Simulation summary

r2SCAN predicts that B3AsP2 (R3m) has an electron band mass of 0.35 m0. r2SCAN+rVV10, from the optical spectrum gives PtPdTe4 (P2/m) a Drude plasma frequency of 4.42 eV. r2SCAN with spin-orbit coupling predicts that PbSr2O3 (C2) has an electronic band gap Eg at the r²SCAN+SOC level of 2.69 eV. r2SCAN+rVV10 gives BeLiBr3 (P42/mnm) (remark: without LO-TO splitting) a highest optical phonon frequency at Γ of 547 cm^-1. r2SCAN+rVV10 gives HgKBrCl (I4/mmm) an average volume per atom of 29.3 Å³ per atom. r2SCAN+rVV10 with independent particles and HSE06's gap, where absorption reaches 1 per μm gives AgCaTeF (P4/nmm) a photon energy at which the absorption coefficient reaches 1 μm⁻¹ of 2.29 eV. r2SCAN gives InAu (P63/mmc) an average volume per atom of 22.4 Å³ per atom. r2SCAN gives Cs3Nb(O2)4 (I-42m) a crystal density of 4.49 g/cc, a formation energy with respect to competing phases of 76 meV/atom and an energy of cohesion of 4.14 eV/atom. r2SCAN+rVV10 predicts that CdNa2Se2 (I-42d) has a magnetization M of 0.00 μ_B/atom. r2SCAN gives ZnAuHf (P63/mmc) a magnetization M of 0.00 μ_B/atom. r2SCAN predicts that KIrAs (P4/nmm) has an E_f of -0.47 eV/atom. PBEsol gives TaScGeH (I4/mmm) an average volume per atom of 14.0 Å³ per atom.